{"formula": "Ca₂AgSi(010) surface", "sg": "Amm2, No. 38", "case": "3.9 Å film", "xc": "DFT (LDA)", "work function φ [eV]": 2.5}